Computed values

r²SCAN+rVV10 predicts that an Al dopant on a Co site in Sc4IrCo2 [R-3m, No. 166] (1 in every 8 substituted) has an energy of substitution of -0.60 eV.
PET-OMat-S (machine-learned potential) predicts that a Na dopant on a La site in m-LaNbO4 (1 in every 4 substituted) (remark: doubtful) has an energy of substitution of 9.16 eV.
DFT-HSE06 predicts that a Hf dopant on a vanadium site (site 1 of 2) in Ta3NbV2C6 [P4mm, No. 99] (1 in every 8 substituted) has an energy of substitution of -1.31 eV.
DFT-r2SCAN gives a Pd dopant on a Cu site in Ni2CuZn5 [I4/mmm, No. 139] (1 in every 4 substituted) an energy of substitution of -0.73 eV.
optB88-vdW gives an Au dopant on a Co site in NbRuCoAg [Pmmm, No. 47] (1 in every 8 substituted) (remark: doubtful: it includes the strain energy of another functional's geometry) an energy of substitution of -0.09 eV.
DFT-r2SCAN gives an Ag dopant on a Cu site in SrCu2O3 [Cmmm, No. 65] (1 in every 12 substituted) an energy of substitution of 1.39 eV.
vdW-DF2 predicts that a Te dopant on an I site (1-fold site) in RbC2N2I3 [Pmmn, No. 59] (1 in every 12 substituted) (remark: doubtful: it includes the strain energy of another functional's geometry) has an energy of substitution of 1.07 eV.
DFT-PBEsol predicts that a Si dopant on an Al site in Ca4Zn2Al [R-3m, No. 166] (1 in every 4 substituted) has an energy of substitution of -0.38 eV.
r²SCAN+SOC gives Ce substituting for La in LaRu4B4 [P42/n] (1 in 4) (remark: doubtful: it includes the strain energy of another functional's geometry) an energy of substitution of -0.19 eV.
DFT-HSE06 predicts that Sb substituting for Sn in YScPd4Sn2 [R-3m] (1 in 8) has an energy of substitution of -0.16 eV.
DFT-HSE06 predicts that a Ni dopant on a Si site in Si2CN4 [Pc, No. 7] (1 in every 8 substituted) (remark: doubtful: the cell isn't fully relaxed) has an energy of substitution of 6.47 eV.
optB88-vdW gives an Ag dopant on a Mg site (next to 3 Mg, 1 Pd and 3 Rh) in Mg6Rh2Pd [P-3m1, No. 164] (1 in every 24 substituted) (remark: doubtful: it includes the strain energy of another functional's geometry) an energy of substitution of 0.45 eV.